DFT results

## stannous bromide in Pnma
r²SCAN and r²SCAN+rVV10 results
static εr: 31.4

## BaN in C2/m
r²SCAN+rVV10 and HSE06 results
static εr: 22.5

## O3-potassium chromium disulfide
r²SCAN and HSE06 results
static εr: 9.2

## AgAuF4 in Fddd
r2SCAN results
static εr: 6.2

## Tl2Nb3Br9 in C2/m
r²SCAN and r²SCAN+rVV10 results
static εr: 9.7

## barium copper niobate in C2/m
r²SCAN and HSE06 results
static εr: 44.1
measured: Ba3CuNb2O9 (phase not stated): static permittivity = 50 (ceramic, 298 K, small-signal, approximate)

## AgCuSc2O4 in P-6m2
r2SCAN results
static εr: 12.3

## nickel pyrovanadate in P2_1/c
r²SCAN+U and HSE06 results
static εr: 8.4

## HgZnS2 in Pna21
r2SCAN results
static εr: 13.3

## alpha-quartz-type FePO4 in P3121
r²SCAN+U and HSE06 results
static εr: 6.3

## Mg2ZnBN3 in P6_3/mmc
r2SCAN results
static εr: 8.4

## BaNpO4(OH)·H2O in P-1
r2SCAN results
static εr: 9.5

## GeV2O4F2 in Pnma
r²SCAN+U and HSE06 results
static εr: 8.3

## BaCaZnBi2 in Cmc21
r²SCAN and r²SCAN+rVV10 results
static εr: 21.4

## BaCoOS in Cmcm
r²SCAN and HSE06 results
static εr: 13.9

## Na5Ho4Si4O16F in I-4
r2SCAN results
static εr: 11.3

## Ca2VWO6 in P2_1/c
r²SCAN+U and HSE06 results
static εr: 20.0

## Ba3In2O6 in I4/mmm
r2SCAN results
static εr: 22.2

## BaZn(BO3)F in P-6
r2SCAN results
static εr: 9.8

## Ba2Zn2ClF7 in P21/m
r2SCAN results
static εr: 12.9

## beta-Li3PO4 in Pmn21
r2SCAN results
static εr: 5.3

## CsVBr3 in P6_3/mmc
r²SCAN+U+rVV10 and HSE06 results
static εr: 6.0

## Ca4BiAsO in I4mm
r2SCAN results
static εr: 18.6

## MgZnCoF6 in P-31c
r²SCAN+U and HSE06 results
static εr: 6.2

## SrBiO2I in Cmcm
r2SCAN results
static εr: 12.8

## Ba2CoRuO6 in C2/m
r²SCAN+U and HSE06 results
static εr: 23.3

## CoSi(BO3)2 in R-3
r²SCAN+U and HSE06 results
static εr: 8.3

## SrPt(PO4)2 in C2/m
r2SCAN results
static εr: 11.9

## KTbGeS4 in P2_1
r²SCAN and r²SCAN+rVV10 results
static εr: 9.4

## Y2MgF8 in C2/m
r2SCAN results
static εr: 8.3

## platinum diarsenide in Pa-3
r2SCAN results
static εr: 27.3

## montebrasite (LiAl(PO4)(OH))
r2SCAN results
static εr: 6.9